Simulation summary

amorphous ternary oxide containing gallium and zinc in a mole ratio of 5 to 1, Ga atom (neighbours O at 1.81, 1.87, 1.91 and 1.94 Å; nearest metal Ga at 3.11 Å; 2.3 Å from the defect) at interstitial H (charge 0; as H on metal; nearest metals Ga at 2.0 Å, Ga at 2.1 Å, Ga at 2.3 Å, Ga at 2.5 Å and Ga at 3.0 Å)
functional: LAK on r2SCAN geometries
remark: a learned potential made the glass; the isotropic part lacks core polarization; this form is never the stable one in HSE06
isotropic average Tr(A)/3 of the ⁶⁹Ga hyperfine tensor: -70.4 MHz
⁶⁹Ga hyperfine tensor principal component with the smallest absolute value: -67.6 MHz
⁶⁹Ga hyperfine principal value (intermediate in magnitude): -69.6 MHz
⁶⁹Ga hyperfine principal value (largest in magnitude): -74.1 MHz

am-InGaZnO4, Ga atom (neighbours O at 1.83, 1.86, 1.86 and 1.88 Å; nearest metal Zn at 3.08 Å; 4.58 Å from the defect) at an O vacancy (charge +1; the missing O was bonded to 1 In and 3 Zn; nearest metals Zn at 1.9 Å, Zn at 2.1 Å, In at 2.1 Å, Zn at 2.5 Å and Ga at 3.3 Å)
functional: HSE06 on r2SCAN geometries
remark: not checked against measurements; a learned potential made the glass; it may ionize in a larger cell; this method's Ga and In couplings were 30 to 70% too small in two measured radicals; the isotropic part lacks core polarization; this form is never the stable one in HSE06
isotropic average Tr(A)/3 of the ⁶⁹Ga hyperfine tensor: 135 MHz
⁶⁹Ga hyperfine tensor principal component with the smallest absolute value: 131 MHz
⁶⁹Ga hyperfine principal value (intermediate in magnitude): 131 MHz
⁶⁹Ga hyperfine principal value (largest in magnitude): 143 MHz